With rev-vdW-DF2, we obtain for the TiBr adsorbate on the Al termination of Al3Ti(110) with an existing Al(CH3) adlayer (5.7 Al(CH3) nm⁻²) (lateral cell area: 1.4 nm²) (remark: the layer rearranges into a lower form than its reference; the search may have missed a lower arrangement of the layer) a minimum bond length from adsorbed-species titanium to surface aluminum of 2.71 Å and a d_Ti–Br of the adsorbed species of 2.37 Å.